Formula  Case  Method  Remark  Result
α-germanium  substitutional arsenic impurity, charge state +1, free-carrier scattering neglected, defect concentration 1 × 10²⁰ cm⁻³, T = 300 K, RTA  PBEsol (partly with r2SCAN force constants) + T-matrix and Boltzmann transport  the same calculation in r2SCAN missed its lab check on dopants that give free carriers; the host's gap nearly or wholly closes in this functional  upper cutoff frequency for 50% of the cumulative phonon thermal conductivity 1.3 THz; phonon mean free path Λ corresponding to a normalized cumulative thermal conductivity of 50% 470 nm
gas-phase dissociative electron attachment e⁻ + P(tBu)Cl2 → PCl2 + tBu⁻  -  B2GP-PLYP-D3(BJ)//ωB97X-D3(BJ)  not checked against measurements  thermochemical threshold E$_{th}$(0 K) 2.87 eV